With HSE, we obtain for WSe3Br6 (space group P-3, No. 147) a calculated least direct gap of 0.66 eV. Calculations on RbSbBrF3 (space group P-1, No. 2) with HSE yield a calculated least direct gap of 4.94 eV. With HSE, we obtain for thallium calcium bromide (TlCaBr3) (space group Cmcm, No. 63) a calculated least direct gap of 4.69 eV. With HSE, we obtain for rubidium magnesium zinc fluoride (Rb2MgZnF6) (space group P4/mmm, No. 123) a calculated least direct gap of 8.17 eV.